Calculated properties

## c-diindium trioxide, complex formed by a H interstitial defect and the In vacancy, charge -1, spin 1/2, on the In site with 6 O at a mean 2.19 Å, about C1 symmetry, nucleus: In with 6 O at 2.06 to 2.29 Å, 2.29 Å from the atom with the most spin
DFT-HSE06 results
remark: this charge is never the stable one; the isotropic part lacks core polarization
principal ¹¹⁵In hyperfine value (smallest in size): -51.1 MHz
principal ¹¹⁵In hyperfine value (middle in size): -52.4 MHz
principal ¹¹⁵In hyperfine value (largest in size): -58.0 MHz

## pseudomorphic tungsten on vanadium (110), 3 monolayers
r2SCAN+rVV10 results
remark: the slab's magnetism may be an artefact
work function: 5.24 eV
shortest distance from the first layer to substrate V: 2.68 Å
Bader charge per atom of the first layer: -0.27 e
magnitude of the top layer's Hirshfeld spin moment per atom: 0.00 μB
top layer's d-band centre relative to the Fermi level: -0.08 eV

## tetragonal (P42/nmc) ZrO2:V,N with V at a cation-site fraction of 12.5% and N at an anion-site fraction of 6.25%, stress-free, one quasi-random Zr28V4O60N4 cell
DFT-r2SCAN results
remark: not checked against measurements; the tetragonal cell is distorted, and is tetragonal only on average
shortest edge of the pseudocubic cell: 5.065 Å
middle edge of the pseudocubic cell: 5.071 Å
longest edge of the pseudocubic cell: 5.284 Å

## nitrogen substituting for oxygen together with added fluorine near the amorphous Al2O3/amorphous InGaZnO4 interface, 2.5 Å into the amorphous InGaZnO4 from interface 1
DFT-r2SCAN results
remark: one site in one model; includes a wider rearrangement of the stack; an unsure charge correction; not checked against measurements
binding energy (positive if bound) relative to a free F atom (charge -1 before and after): 3.38 eV
binding energy (positive if bound) relative to a free F atom (Fermi level at the CBM of amorphous InGaZnO4): 4.15 eV

## single Rh adatom at a B-type step on Rh(111) with 50% Ru in the edge row, at every other site
transition-state theory on RPBE with PBEsol's prefactor results
remark: the same calculation in r2SCAN+rVV10 missed its lab check on barriers; the added element's arrangement is assumed
rate per path of hopping along the step's foot (25 °C): 2.0 s⁻¹
rate per path of hopping along the step's foot (100 °C): 500 s⁻¹
rate per path of hopping along the step's foot (250 °C): 270000 s⁻¹
rate per path of hopping along the step's foot (400 °C): 8.9e+06 s⁻¹

## elementary step CCO* + * → CO* + C* on Ru(10-15)
r2SCAN+rVV10//rev-vdW-DF2 results
remark: the same calculation in rev-vdW-DF2 missed its lab check
activation barrier from the adsorbed reactant: 0.64 eV

## amorphous phase of In-Ga-Zn-O with 2:1:2 cation stoichiometry, Ga atom (with a share of the trapped electrons; neighbours O at 1.86, 1.91 and 1.91 Å; nearest metal Ga at 2.57 Å; 1.65 Å from the defect) at an O vacancy (charge 0; the missing O was bonded to 2 Ga and 1 Zn; nearest metals Ga at 1.4 Å, Ga at 1.7 Å, Zn at 2.0 Å, Zn at 3.0 Å and In at 3.2 Å)
DFT-r2SCAN results
remark: such values missed their lab check; a learned potential made the glass
quadrupole coupling C_Q of ⁷¹Ga: 13.7 MHz
field-gradient asymmetry η: 0.60

## H_i defect in amorphous Ga-Zn oxide, cation ratio Ga:Zn = 5:1, 174-atom sample no. 4, Fermi level at the conduction band minimum, against ½H2
DD-PBE0 results
remark: a learned potential made the glass; not checked against measurements
formation energy at the most stable site (charge +1): 0.06 eV
formation energy at the most stable site (charge -1, counting only the hydride at -1): -0.26 eV

## the reaction CH3NH2* → CH3NH* + H* on Cu(111)
non-spin-polarized r2SCAN+rVV10//rev-vdW-DF2 results
remark: the same calculation in rev-vdW-DF2 missed its lab check; these minima needn't be the lowest
forward barrier from the local minimum just before the transition state: 1.589 eV
reverse barrier from the local minimum just after the transition state: 0.911 eV

## B1 magnesium monoxide, N at the O position
DD-RSH-CAM results
remark: a further charge may be stable; this method missed its lab check
lowest stable charge: -1 e

## zinc-blende Si0.5Ge0.5, complex formed by a H interstitial defect and the Si vacancy, an ordered alloy, charge 0, spin 1/2, about Cs symmetry, nucleus: Si with 4 Ge at 2.40 to 2.41 Å, 6.08 Å from the atom with the most spin, mean of 2 alike
DFT-HSE06 results
remark: the isotropic part lacks core polarization
principal ²⁹Si hyperfine value (smallest in size): -9.33 MHz
principal ²⁹Si hyperfine value (middle in size): -9.84 MHz
principal ²⁹Si hyperfine value (largest in size): -16.9 MHz

## formation of the SnCl2⁺/O⁻ ion pair in electron collisions with free SnOCl2 molecules
ωB97M-V//ωB97X-D3(BJ) results
remark: not checked against measurements
thermochemical threshold energy at 0 K: 10.65 eV

## gaseous HfF(OH)3⁺, doublet, cation of: fluorotrihydroxohafnium
ωB97X-D3(BJ) results
zero-point energy: 1.088 eV
lowest harmonic wavenumber: 82 cm-1
highest harmonic wavenumber: 3934 cm-1

## an antiparallel bilayer of SnS2 on ZrS2 sliding from AbC AcB to AbC BaC stacking, sites lettered from the bottom, anions in capitals, strained to a common lattice
HSE06-D3(BJ) on r2SCAN+rVV10 geometries results
remark: not checked against measurements
change in the electrostatic potential step (vacuum above minus below): -41.5 mV
switchable 2D polarization (half the magnitude of the change in the vertical dipole per area): 0.184 pC/m

## TiN(111), with a full layer of O in the places of the next N, and H on one O in three, (cyclopentadienyl)tris(dimethylamido)hafnium adsorbed, 0.93 nm² cell
RPBE//r2SCAN+rVV10 results
remark: not checked against measurements; crowded by its periodic images
molecular adsorption energy (negative if bound): 0.89 eV

## Mo(110)-(2×1) with 0.5 ML of O in threefold hollow sites, surface Mo atom (bonded to O and 10 Mo, and to C of the adsorbate; 1.1 Å below the adsorbate-free surface's top heavy atom) beside intact adsorbed butanal, coverage 0.89 per nm²
r2SCAN ΔSCF on r2SCAN+rVV10 geometries results
remark: its lab check passed, but had no case like this
core-level Mo 3d5/2 binding energy (from the Fermi level, calibrated to one measured line): 228.16 eV
core-level Mo 3d5/2 binding-energy shift (relative to the substrate's own line): 0.26 eV
initial-state part of the Mo 3d5/2 shift (relative to the substrate's own line): 0.38 eV
final-state (screening) part of the Mo 3d5/2 shift (relative to the substrate's own line): -0.12 eV

## AlN(0001) with θ(NH2) = 0.75 and θ(NH3) = 0.25 per top-layer Al atom, trichloro(cyclopentadienyl)hafnium adsorbed, 1.00 nm² cell, gas at 10 Pa
transition-state theory on r2SCAN+rVV10 results
remark: not checked against measurements; the polar slab has an unscreened field
log10 of the equilibrium fractional coverage by the intact molecule, ignoring reactions (250 °C): -8.2

## Ca-doped wurtzite ZnO with Ca on 8.33% of cation sites, (0001) film at +1% biaxial strain, one quasi-random Zn44Ca4O48 cell
DFT (LDA) results
remark: not checked against measurements
electromechanical coupling kt²: 14.3 %

## gas-phase reaction Cu(hfac)(PF3) → Cu(hfac) + PF3, hfac: hexafluoroacetylacetonato
a collision-limit estimate on CCSD(T)//PBE0-D3(BJ) results
remark: not checked against measurements
log10 of an upper bound on the high-pressure rate constant in s⁻¹ (200 °C): 2.7
log10 of an upper bound on the high-pressure rate constant in s⁻¹ (300 °C): 5.4
log10 of an upper bound on the high-pressure rate constant in s⁻¹ (400 °C): 7.3

## monoclinic hafnium(IV) oxide, Cr at the Hf position, charge +2, spin 1, about C1 symmetry, nucleus: O with 1 Cr at 1.65 Å and 2 Hf at 2.30 to 2.81 Å, 1.65 Å from the atom with the most spin
r2SCAN on HSE06 geometries results
remark: a lower, rearranged state exists; in a test radical the isotropic part was over 25% off the all-electron value
isotropic ¹⁷O hyperfine coupling a: 0.45 MHz
axial ¹⁷O hyperfine coupling b (A∥ = a + 2b): 5.60 MHz

## Pd [Fm-3m], Ag on Pd's site at the 1/2⟨110⟩ edge dislocation, Burgers vector 1/2⟨110⟩, line along ⟨112⟩, glide plane (111), one defect per 9.5 Å of line
DFT-PBEsol results
distance from Ag to its nearest atom (in the bulk): 2.76 Å
Löwdin charge of Ag (in the bulk): 0.42 e

## gas-phase reaction SiH2(NMe2)2 → SiH(NMe2) + HNMe2
r2SCAN-D4//PBE0-D3(BJ) results
remark: not checked against measurements
reaction enthalpy at 298 K: 217.7 kJ/mol

## α-cristobalite SiO2(101) with 4.9 single silanols per nm², band of the Si-O stretch of O bonded to two Si (mixed with the O-Si stretch of SiH3 bonded to O; one mode per cell) at the reacting site before the step O-SiH3* + H2O → O-SiH2(OH)* + H2 (earlier: SiH3(NiPr2) binds at O-H and loses NiPr2 as HNiPr2), 1.6 nm² cell
rev-vdW-DF2 results
remark: not checked against measurements
infrared intensity (per cell, field normal to the surface): 220 km/mol

## gas-phase reaction InCl(NH2)2⁻ → In(NH2)2⁻ + Cl
ωB97M-V//ωB97X-D3(BJ) results
remark: not checked against measurements
dissociation energy at 0 K: 3.37 eV